With LAK, we obtain for tetragonal HfTaV2Ge2 (space group P4mm) a cell volume per atom of 16.3 Å3/atom.

With DFT-PBEsol, we obtain for triclinic ordered Mg0.5Cd0.5SnPAs (space group P1) a calculated E_g of 0.43 eV.

With DFT-PBEsol, we obtain for hexagonal Ca2PtAuP2 (space group P-6m2) (+4.5% isotropic strain within the (001) plane) a cell volume per atom of 21.1 Å3/atom.

With DFT-r2SCAN, we obtain for orthorhombic Sc2AlN3 (space group Immm) (+1.2% [010] uniaxial strain) a strain energy E_s of 1.300 meV atom⁻¹ and a uniaxial stress (tension positive) of 3.478 GPa.

With WC, we obtain for orthorhombic PdPt5Ag2 (space group Immm) (+1.6% [001] uniaxial strain) a DOS near E_F (about ±0.2 eV) of 0.968 states/eV per atom.

With HSE06+D3, we obtain for rhombohedral Ga2PbBr6 (space group R3) (-4.5% equibiaxial strain in (0001), other strain components zero) a calculated minimum direct energy gap of 3.635 eV, a strain energy E_s of 12.10 meV atom⁻¹ and an average in-plane stress (tensile positive) of -1.294 GPa.

With PET-OMat-S (machine-learned potential), we obtain for tetragonal Fe2CoGe (space group P4/mmm) (remark: without LO-TO splitting) a highest-frequency Γ mode without LO–TO splitting of 277 cm-1.

With DFT-PBEsol, we obtain for hexagonal Ti2NbGe3 (space group P-6m2) a cell volume per atom of 16.0 Å3/atom.

Calculations on orthorhombic YNi4Sn (space group Cmmm) with DFT (LDA) yield a cell volume per atom of 14.3 Å3/atom.

Calculations on orthorhombic IrCoSi2 (space group Pmn2_1) with DFT-r2SCAN yield a cell volume per atom of 12.8 Å3/atom.

Calculations on quartz-type GeO2 (+3% isotropic strain within the (0001) plane) with DFT-r2SCAN yield a lattice strain Δd/d_0 of the (0001) planes of -1.377 %.

Calculations on α-VIr (-1.5% [100] uniaxial strain) with revTPSS yield an avg. Fermi velocity v_F of 2.839 10⁵ m/s.